UFeGa (space group P-62m) was studied in r2SCAN, where its magnitude of the U spin magnetic moment with spin-orbit coupling equals 1.93 Bohr magnetons, its magnitude of the Fe spin magnetic moment with spin-orbit coupling equals 2.12 Bohr magnetons and its total spin magnetization with SOC equals 0.44 μB per formula unit.